{"compound": "Ni3Zn", "space_group": "P4/mmm", "method": "HSE", "volume [Å³/atom]": 11.5}